Simulation summary

At the HSE06-D3(BJ)//r²SCAN+rVV10 level, the etch step (*Si)2(*SiH)Si(NH2) + H2O(g) → (*Si)2(*SiH)Si(OH) + NH3(g) (H2O replacing NH2) on Si(100)-(2×1), with one NH2 and one H on each dimer, and every NH2 on the same side of the row (1.18 nm² cell) (remark: not checked against measurements) shows an adsorption energy before reaction (negative if bound) of -0.52 eV, a reaction energy (from the separated reactants to the separated products) of -0.37 eV, a reaction energy (from the separated reactants to the adsorbed products, before desorption) of -0.55 eV and a desorption energy of the gaseous product of 0.18 eV.